compound	symmetry	functional	result
hexagonal DyCuAl	P-62m	r2SCAN	minimum over directions of the r2SCAN phonon-limited resistivity ρ at 300 K 29.47 μΩ-cm
tetragonal NdAu2Al2	P4/nmm	r2SCAN	minimum over directions of the r2SCAN phonon-limited resistivity ρ at 300 K 18.18 μΩ-cm; resistivity ratio of the least conductive to the most conductive direction at the r2SCAN level 1.62; phonon-limited resistivity at 77 K from the Ziman formula (r2SCAN) 4.00 μΩ-cm; phonon-limited (1/ρ)(dρ/dT) at T = 300 K from r2SCAN 0.355 % per K; electron mean free time in the Drude model at 300 K 8.4 fs; intraband plasma energy at the r2SCAN level 5.30 eV
rhombohedral ScZr4B6C2	R-3m	r2SCAN	minimum over directions of the r2SCAN phonon-limited resistivity ρ at 300 K 13.11 μΩ-cm; resistivity ratio of the least conductive to the most conductive direction at the r2SCAN level 1.03; phonon-limited resistivity at 77 K from the Ziman formula (r2SCAN) 0.54 μΩ-cm; phonon-limited (1/ρ)(dρ/dT) at T = 300 K 0.528 % per K; τ_Drude (300 K, r2SCAN) 30.2 fs; intraband plasma energy at the r2SCAN level 3.48 eV
tetragonal NdCu2Ga2	I4/mmm	r2SCAN	minimum over directions of the r2SCAN phonon-limited resistivity ρ at 300 K 17.46 μΩ-cm; resistivity ratio of the least conductive to the most conductive direction at the r2SCAN level 1.40; phonon-limited resistivity at 77 K from the Ziman formula (r2SCAN) 4.43 μΩ-cm; phonon-limited (1/ρ)(dρ/dT) at T = 300 K from r2SCAN 0.346 % per K; electron mean free time in the Drude model at 300 K 6.6 fs; intraband plasma energy at the r2SCAN level 5.88 eV
cubic Mo7Si	Pm-3	r2SCAN	minimum over directions of the r2SCAN phonon-limited resistivity ρ at 300 K 46.61 μΩ-cm; resistivity ratio of the least conductive to the most conductive direction at the r2SCAN level 1.00; phonon-limited resistivity at 77 K from the Ziman formula (r2SCAN) 5.87 μΩ-cm; phonon-limited (1/ρ)(dρ/dT) at T = 300 K from r2SCAN 0.374 % per K; τ_Drude (300 K, r2SCAN) 6.0 fs; intraband plasma energy at the r2SCAN level 4.18 eV
tetragonal Tb2MgGe2	P4/mbm	r2SCAN	minimum over directions of the r2SCAN phonon-limited resistivity ρ at 300 K 28.10 μΩ-cm
Sc2AsTe	P63/mmc	r2SCAN	minimum over directions of the r2SCAN phonon-limited resistivity ρ at 300 K 18.36 μΩ-cm; resistivity ratio of the least conductive to the most conductive direction at the r2SCAN level 9.28; phonon-limited resistivity at 77 K from the Ziman formula (r2SCAN) 3.25 μΩ-cm; phonon-limited (1/ρ)(dρ/dT) at T = 300 K from r2SCAN 0.375 % per K; τ_Drude (300 K, r2SCAN) 17.5 fs; intraband plasma energy at the r2SCAN level 3.27 eV
trigonal Ho3N2	P-3m1	r2SCAN	minimum over directions of the r2SCAN phonon-limited resistivity ρ at 300 K 18.17 μΩ-cm
tetragonal Sc4Hf2TaWOs8	P4/mmm	r2SCAN	minimum over directions of the r2SCAN phonon-limited resistivity ρ at 300 K 6.34 μΩ-cm; resistivity ratio of the least conductive to the most conductive direction at the r2SCAN level 1.02; phonon-limited resistivity at 77 K from the Ziman formula (r2SCAN) 0.98 μΩ-cm; phonon-limited (1/ρ)(dρ/dT) at T = 300 K from r2SCAN 0.364 % per K; electron mean free time in the Drude model at 300 K 53.8 fs; intraband plasma energy at the r2SCAN level 3.76 eV